DFT results

| Formula | Space group | experiment | Functional | Result |
|---|---|---|---|---|
| Hf2LaNaO6 | No. 123 | - | GGA-PBE | elastic stiffness coefficient c33 344.6 GPa; elastic stiffness coefficient c44 63.59 GPa; Poisson's ratio (Voigt–Reuss–Hill average) 0.284; v_L (polycrystal) 6.174 km/s; polycrystalline shear wave velocity 3.393 km/s; Debye characteristic temperature from elastic data 469.2 K |
| Cs2RbTaO8 | I-42m | - | LDA | elastic stiffness coefficient c33 58.71 GPa; elastic stiffness coefficient c44 10.02 GPa |
| hexagonal CdTe | - | CdTe (F-43m): Debye temperature 162 K; CdTe (zincblende, F-43m): Poisson's ratio 0.41, longitudinal speed of sound 3.4 km/s (300 K), transverse speed of sound 1.7 km/s (300 K) | revPBE | elastic stiffness coefficient c33 56.71 GPa; elastic stiffness coefficient c44 10.76 GPa; Poisson's ratio (Voigt–Reuss–Hill average) 0.324; v_L (polycrystal) 3.024 km/s; polycrystalline shear wave velocity 1.543 km/s; Debye characteristic temperature from elastic data 153.7 K |
| InScYN3 | No. 156 | - | GGA-PBEsol | elastic stiffness coefficient c33 343.5 GPa; elastic stiffness coefficient c44 89.28 GPa; Poisson's ratio (Voigt–Reuss–Hill average) 0.260; v_L (polycrystal) 7.175 km/s; polycrystalline shear wave velocity 4.086 km/s; Debye characteristic temperature from elastic data 580.1 K |
| InLiK2Cl6 | No. 123 | - | GGA-PBEsol | elastic stiffness coefficient c33 28.01 GPa; elastic stiffness coefficient c44 2.21 GPa; orientationally averaged effective hole mass (harmonic average) 1.605 m0 |
| WHfLi2O6 | No. 83 | - | GGA-PBEsol | elastic stiffness coefficient c33 485.0 GPa; elastic stiffness coefficient c44 60.23 GPa |
| ferroelectric LiTaO3 | R3c | C33 282.7 GPa (trigonal, single crystal, 293 K, ultrasonic), C44 96 GPa (single crystal, 298 K, constant electric field) | GGA-PBEsol | elastic stiffness coefficient c33 275.7 GPa; elastic stiffness coefficient c44 97.63 GPa |
| HgCdTe2 | R3m | - | r²SCAN | elastic stiffness coefficient c33 66.26 GPa; elastic stiffness coefficient c44 11.93 GPa; Poisson's ratio (Voigt–Reuss–Hill average) 0.345; v_L (polycrystal) 2.966 km/s; polycrystalline shear wave velocity 1.442 km/s; Debye characteristic temperature from elastic data 147.0 K |
| ZrS2 | P-3m1 | - | r2SCAN+rVV10 | elastic stiffness coefficient c33 36.98 GPa; elastic stiffness coefficient c44 10.07 GPa; Poisson's ratio (Voigt–Reuss–Hill average) 0.221 |